Crystal; Symmetry; Theory; Remark; Result
KNbB2O6; Cc, No. 9; DFT-r2SCAN; -; "electron self-trapping energy 0.60 eV; depth of the self-trapped electron's level 1.71 eV; depth of the level of an electron self-trapped on Nb 1.71 eV"
K3VO4; Pnma, No. 62; DFT-r2SCAN; -; "electron self-trapping energy 0.90 eV; depth of the self-trapped electron's level 1.98 eV; depth of the level of an electron self-trapped on V 1.98 eV"
K2MoO4; Fddd, No. 70; DFT-r2SCAN; -; "electron self-trapping energy 1.03 eV; depth of the self-trapped electron's level 2.29 eV; depth of the level of an electron self-trapped on Mo 2.29 eV"
K4Mo3O10(OH)2; P1, No. 1; DFT-r2SCAN; -; "electron self-trapping energy 1.82 eV; depth of the self-trapped electron's level 3.56 eV; depth of the level of an electron self-trapped on Mo 3.56 eV"
NaMoO2(PO4); Fddd; DFT-r2SCAN; -; "electron self-trapping energy 0.97 eV; depth of the self-trapped electron's level 2.06 eV; depth of the level of an electron self-trapped on Mo 2.06 eV"
RbAlMo2O8; P-3m1, No. 164; DFT-r2SCAN; -; "electron self-trapping energy 0.85 eV; depth of the self-trapped electron's level 1.99 eV"
KVO3·H2O; Pnma, No. 62; DFT-r2SCAN; -; "electron self-trapping energy 1.01 eV; depth of the self-trapped electron's level 2.15 eV; depth of the level of an electron self-trapped on V 2.15 eV"
Y2Ta2O7Cl2; C2/m, No. 12; DFT-r2SCAN; no self-trapped carrier was found; electron self-trapping energy 0.00 eV